DFT results

heavily As-doped 4H-SiC (P6_3mc) with 2.78% substitution on the C sublattice (1.3×10²¹ cm⁻³), periodically repeated neutral dopants, h site coordinated by 4 Si, r2SCAN lattice constants of the pristine host, site symmetry 3m, no SOC
functional: LAK on r2SCAN geometries
remark: the same calculation in HSE06 missed its lab check; another form is close in energy, and other methods may prefer it
Fermi level above the valence band edge: 3.035 eV
optical effective mass of the electrons: 0.460 m_e
unscreened plasma energy: 2.01 eV

hexagonal GaN (P63mc) with Si substituting for 2.78% of the Ga atoms (1.2×10²¹ cm⁻³), neutral dopants in a periodic supercell, undoped r2SCAN lattice parameters, without SOC
functional: HSE06 on r2SCAN geometries
remark: this method missed its lab check
Fermi level above the valence band edge: 4.422 eV
rise of the absorption edge: 1.422 eV
optical effective mass of the electrons: 0.440 m_e
unscreened plasma energy: 1.96 eV

4H-SiC (P63mc) doped with 3.8×10²⁰ cm⁻³ P (0.781% of the C sublattice), r2SCAN cell dimensions of the dopant-free crystal, periodic neutral dopants, k site 4-fold coordinated by Si, local point group 3m, spin-orbit effects excluded
functional: TASK on r2SCAN geometries
remark: the same calculation in HSE06 missed its lab check; another form is close in energy, and other methods may prefer it
Fermi level above the valence band edge: 3.140 eV
optical effective mass of the electrons: 0.396 m_e
unscreened plasma energy: 1.15 eV

SiGe (F-43m) with P on 0.926% of the Si sites (2.2×10²⁰ cm⁻³), ordered alloy, periodic array of neutral dopants, at the undoped r2SCAN lattice, no spin-orbit coupling
functional: r2SCAN
remark: the same calculation in HSE06 missed its lab check
Fermi level above the valence band edge: 0.868 eV
optical effective mass of the electrons: 0.324 m_e
unscreened plasma energy: 0.961 eV

diamond-cubic Si (Fd-3m) with 3.12% of its atoms replaced by Bi (1.5×10²¹ cm⁻³), neutral dopants in a periodic supercell, undoped r2SCAN lattice parameters, without SOC
functional: LAK on r2SCAN geometries
remark: the same calculation in HSE06 missed its lab check
Fermi level above the valence band edge: 1.378 eV
optical effective mass of the electrons: 0.382 m_e
unscreened plasma energy: 2.36 eV

SnO<sub>2</sub> (P42/mnm) doped on the O site at an atomic ratio F/(F+O) of 3.12% (1.7×10²¹ cm⁻³), neutral dopants in a periodic supercell, undoped r2SCAN lattice parameters, without SOC
functional: r2SCAN
remark: the same calculation in HSE06 missed its lab check
Fermi level above the valence band edge: 3.271 eV
rise of the absorption edge: 1.721 eV
optical effective mass of the electrons: 0.458 m_e
unscreened plasma energy: 2.28 eV

InGaZnO<sub>4</sub> (space group R3m) with 6.25% Ge substitution on the In sublattice (7.7×10²⁰ cm⁻³), Ga/Zn layer-ordered crystal, periodic neutral dopants, pristine r2SCAN cell, no SOC
functional: r2SCAN
remark: the same calculation in HSE06 missed its lab check
Fermi level above the valence band edge: 2.638 eV
rise of the absorption edge: 0.897 eV
optical effective mass of the electrons: 0.396 m_e
unscreened plasma energy: 1.63 eV

InGaZnO<sub>4</sub> (space group R3m) with 6.25% Zr substitution on the Zn sublattice (7.7×10²⁰ cm⁻³), Ga/Zn layer-ordered crystal, periodic neutral dopants, pristine r2SCAN cell, no SOC
functional: r2SCAN
remark: the same calculation in HSE06 missed its lab check
Fermi level above the valence band edge: 3.193 eV
rise of the absorption edge: 1.471 eV
optical effective mass of the electrons: 0.501 m_e
unscreened plasma energy: 2.05 eV

3C-SiC:P (F-43m, [P] = 1.5×10²¹ cm⁻³, 3.12% of Si sites), neutral dopants in a periodic supercell, undoped r2SCAN lattice parameters, without SOC
functional: LAK on r2SCAN geometries
remark: the same calculation in HSE06 missed its lab check
Fermi level above the valence band edge: 2.701 eV
optical effective mass of the electrons: 0.383 m_e
unscreened plasma energy: 2.33 eV

4.5×10²⁰ cm⁻³ Bi-doped SiC (polytype 3C, F-43m, Si-site dopant fraction 0.926%), neutral dopants in a periodic supercell, undoped r2SCAN lattice parameters, without SOC
functional: LAK on r2SCAN geometries
remark: the same calculation in HSE06 missed its lab check
Fermi level above the valence band edge: 2.416 eV
optical effective mass of the electrons: 0.339 m_e
unscreened plasma energy: 1.35 eV

heavily Sb-doped ZnO (P6₃mc) at a doping level of 8.8×10²⁰ cm⁻³ (2.08% of Zn replaced), periodic impurity array (q = 0), undoped r2SCAN latt. params., site sym. 3m, w/o SOC
functional: TASK on r2SCAN geometries
remark: the same calculation in HSE06 missed its lab check; another form is close in energy, and other methods may prefer it
Fermi level above the valence band edge: 3.029 eV
rise of the absorption edge: 1.081 eV
optical effective mass of the electrons: 0.485 m_e
unscreened plasma energy: 1.58 eV

InGaZnO4 (R3m) with Hf on 25% of the Ga sites (3.1×10²¹ cm⁻³), crystal with Ga and Zn in separate layers, periodic array of neutral dopants, at the undoped r2SCAN lattice, no spin-orbit coupling
functional: LAK on r2SCAN geometries
remark: the same calculation in HSE06 missed its lab check; the Fermi level is uncertain
Fermi level above the valence band edge: 4.078 eV
rise of the absorption edge: 2.105 eV